W3Mo5N8 (space group Cm), +1% biaxial strain in the (001) plane
functional: DFT-r2SCAN
DOS within ~0.4 eV of EF: 0.338 states/eV per atom
total energy per atom referenced to zero strain: 3.519 meV per atom
mean in-plane stress σ∥ (positive = tensile): 5.603 GPa

trigonal ordered AlSe0.75S0.25 (space group P3m1)
functional: PET-OMAD-S+D3(BJ) (machine-learned potential)
atomic volume: 22.5 Å^3/atom